Computed values

Calculations on the aqueous half-reaction [MoCl3(OH)2(H2O)]⁻ + H⁺ + e⁻ ⇌ [MoCl3(OH)(H2O)2]⁻ with r2SCAN-D4/SMD//B3LYP-D4 with no outer waters (remark: the same calculation in ωB97M-V/SMD missed its lab check; the method's mean absolute error on like measurements is 0.26 V) yield a standard electrode potential vs SHE of -0.34 V.
Calculations on the aqueous half-reaction [V(OH)(H2O)5]²⁺ + H⁺ + e⁻ ⇌ [V(H2O)6]²⁺ with ωB97M-V/C-PCM//B3LYP-D4 with no outer waters (remark: the same calculation in ωB97M-V/SMD missed its lab check) yield a standard electrode potential vs SHE of 0.49 V.
With ωB97M-V/SMD//B3LYP-D4 with 12 explicit outer waters, we obtain for the aqueous half-reaction [MoF2(OH)3(H2O)]⁻ + H⁺ + e⁻ ⇌ [MoF2(OH)2(H2O)2]⁻ (remark: the method's mean absolute error on like measurements is 0.19 V) a standard electrode potential vs SHE of -0.02 V.
Calculations on the [Fe(CN)2(H2O)4]⁺(aq)/[Fe(CN)2(H2O)4](aq) half-cell (ligand, in any protonation state: cyanide) with ωB97M-V/SMD//B3LYP-D4 with 12 explicit outer waters (remark: the method's mean absolute error on like measurements is 0.19 V) yield a standard electrode potential vs SHE of 1.05 V.
Calculations on the aqueous half-reaction [Cu(NCS)(H2O)5]⁺ + e⁻ ⇌ [Cu(NCS)(H2O)3] + 2 H2O (ligand, in any protonation state: thiocyanate) with PBE0-D3(BJ)/SMD//B3LYP-D4 with 12 explicit outer waters (remark: the method's mean absolute error on like measurements is 0.19 V) yield a standard electrode potential vs SHE of 0.49 V.
Calculations on the aqueous half-reaction [MoF3(OH)(H2O)2] + e⁻ ⇌ [MoF3(OH)(H2O)2]⁻ with LC-ωPBE-D3(BJ)/SMD//B3LYP-D4 with no outer waters and a literature proton hydration energy (remark: the same calculation in ωB97M-V/SMD missed its lab check; the method's mean absolute error on like measurements is 0.44 V) yield a standard electrode potential vs SHE of -0.59 V.
Calculations on the aqueous half-reaction [MoOCl(OH)3(H2O)]⁻ + H⁺ + e⁻ ⇌ [MoCl(OH)4(H2O)]⁻ with ωB97M-V/SMD//B3LYP-D4 with 12 explicit outer waters (remark: the method's mean absolute error on like measurements is 0.19 V) yield a standard electrode potential vs SHE of -0.12 V.
With r2SCAN-D4/SMD//B3LYP-D4 with no outer waters and a literature proton hydration energy, we obtain for the aqueous half-reaction [MoOF3(HF)(H2O)] + e⁻ ⇌ [MoF4(OH)(H2O)]⁻ (remark: the same calculation in ωB97M-V/SMD missed its lab check; the method's mean absolute error on like measurements is 0.26 V) a standard electrode potential vs SHE of -0.01 V.
With PBE0-D3(BJ)/SMD//B3LYP-D4 with no outer waters and a literature proton hydration energy, we obtain for the aqueous half-reaction [TiO(H2O)5]²⁺ + e⁻ ⇌ [Ti(OH)2(H2O)4]⁺ (remark: the same calculation in ωB97M-V/SMD missed its lab check; the method's mean absolute error on like measurements is 0.38 V) a standard electrode potential vs SHE of 0.00 V.
With ωB97M-V/SMD//B3LYP-D4 with 12 explicit outer waters, we obtain for the aqueous half-reaction [WO2(OH)2(H2O)2] + H⁺ + e⁻ ⇌ [WO(OH)3(H2O)2] (remark: the method's mean absolute error on like measurements is 0.19 V) a standard electrode potential vs SHE of -0.35 V.
Calculations on the aqueous half-reaction [Cu(NH3)(H2O)4]²⁺ + e⁻ ⇌ [Cu(NH3)(H2O)2]⁺ + 2 H2O with PBE0-D3(BJ)/SMD//B3LYP-D4 with no outer waters and a literature proton hydration energy (remark: the same calculation in ωB97M-V/SMD missed its lab check; the method's mean absolute error on like measurements is 0.38 V) yield a standard electrode potential vs SHE of 0.64 V.
With ωB97M-V/SMD//B3LYP-D4 with no outer waters, we obtain for the aqueous half-reaction [CeO(H2O)6]²⁺ + H2O + H⁺ + e⁻ ⇌ [Ce(OH)(H2O)7]²⁺ (remark: this method missed its lab check; the method's mean absolute error on like measurements is 0.49 V) a standard electrode potential vs SHE of 1.45 V.
With r2SCAN-D4/SMD//B3LYP-D4 with 12 explicit outer waters, we obtain for the aqueous half-reaction [Fe(CN)(H2O)5]²⁺ + e⁻ ⇌ [Fe(CN)(H2O)5]⁺ (ligand, in any protonation state: cyanide) (remark: the method's mean absolute error on like measurements is 0.30 V; a structure keeps a stray imaginary mode) a standard electrode potential vs SHE of 0.38 V.
With ωB97M-V/SMD//B3LYP-D4 with 12 explicit outer waters, we obtain for the aqueous half-reaction [Fe(CN)5(H2O)]²⁻ + e⁻ ⇌ [Fe(CN)5(H2O)]³⁻ (ligand, in any protonation state: cyanide) (remark: the method's mean absolute error on like measurements is 0.19 V; a species may have a lower form) a standard electrode potential vs SHE of 0.34 V.
With PBE0-D3(BJ)/SMD//B3LYP-D4 with no outer waters and a literature proton hydration energy, we obtain for the [MnF2(H2O)4]⁺(aq)/[MnF2(H2O)4](aq) half-cell (remark: the same calculation in ωB97M-V/SMD missed its lab check; the method's mean absolute error on like measurements is 0.38 V) a standard electrode potential vs SHE of 0.63 V.
With ωB97M-V/SMD//B3LYP-D4 with no outer waters and a literature proton hydration energy, we obtain for the aqueous half-reaction [Cu(C6H5N3)(H2O)5]²⁺ + e⁻ ⇌ [Cu(C6H5N3)(H2O)2]⁺ + 3 H2O (ligand, in any protonation state: benzotriazole) (remark: this method missed its lab check; the method's mean absolute error on like measurements is 0.49 V; a structure keeps a stray imaginary mode) a standard electrode potential vs SHE of 0.88 V.
With PBE0-D3(BJ)/SMD//B3LYP-D4 with 12 explicit outer waters, we obtain for the aqueous half-reaction [Sn(C2O4)(OH)2(H2O)2] + 2 e⁻ ⇌ [Sn(C2O4)(OH)2]²⁻ + 2 H2O (ligand, in any protonation state: oxalate) (remark: the method's mean absolute error on like measurements is 0.19 V) a standard electrode potential vs SHE of -0.10 V.
With r2SCAN-D4/SMD//B3LYP-D4 with no outer waters and a literature proton hydration energy, we obtain for the aqueous half-reaction [RuF3(OH)2(H2O)]⁻ + e⁻ ⇌ [RuF3(OH)2(H2O)]²⁻ (remark: the same calculation in ωB97M-V/SMD missed its lab check; the method's mean absolute error on like measurements is 0.26 V) a standard electrode potential vs SHE of -0.86 V.
With LC-ωPBE-D3(BJ)/SMD//B3LYP-D4 with no outer waters, we obtain for the aqueous half-reaction [VO2Cl(OH)]⁻ + H2O + H⁺ + e⁻ ⇌ [VOCl(OH)2(H2O)]⁻ (remark: the same calculation in ωB97M-V/SMD missed its lab check; the method's mean absolute error on like measurements is 0.44 V) a standard electrode potential vs SHE of 0.53 V.
Calculations on the aqueous half-reaction [Mn(HO2)2(H2O2)(OH)(H2O)2] + e⁻ ⇌ [Mn(HO2)3(H2O)3]⁻ (ligand, in any protonation state: peroxide) with LC-ωPBE-D3(BJ)/SMD//B3LYP-D4 with no outer waters and a literature proton hydration energy (remark: the same calculation in ωB97M-V/SMD missed its lab check; the method's mean absolute error on like measurements is 0.44 V) yield a standard electrode potential vs SHE of -0.25 V.
Calculations on the aqueous half-reaction [Au(OH)4]⁻ + 2 H⁺ + 2 e⁻ ⇌ [Au(OH)2]⁻ + 2 H2O with PBE0-D3(BJ)/SMD//B3LYP-D4 with 12 explicit outer waters (remark: the method's mean absolute error on like measurements is 0.19 V) yield a standard electrode potential vs SHE of 1.12 V.
With ωB97M-V/SMD//B3LYP-D4 with 12 explicit outer waters, we obtain for the aqueous half-reaction [Ge(OH)4] + 2 H⁺ + 2 e⁻ ⇌ [Ge(OH)2(H2O)] + H2O (remark: the method's mean absolute error on like measurements is 0.19 V) a standard electrode potential vs SHE of -0.30 V.
With LC-ωPBE-D3(BJ)/SMD//B3LYP-D4 with no outer waters, we obtain for the aqueous half-reaction [VOF3(OH)(H2O)]⁻ + H⁺ + e⁻ ⇌ [VOF3(H2O)]⁻ + H2O (remark: the same calculation in ωB97M-V/SMD missed its lab check; the method's mean absolute error on like measurements is 0.44 V) a standard electrode potential vs SHE of 1.27 V.
Calculations on the aqueous half-reaction [Pt(OH)3(H2O)3]⁺ + 2 e⁻ ⇌ [Pt(OH)3(H2O)]⁻ + 2 H2O with ωB97M-V/SMD//B3LYP-D4 with 12 explicit outer waters (remark: the method's mean absolute error on like measurements is 0.19 V) yield a standard electrode potential vs SHE of 0.55 V.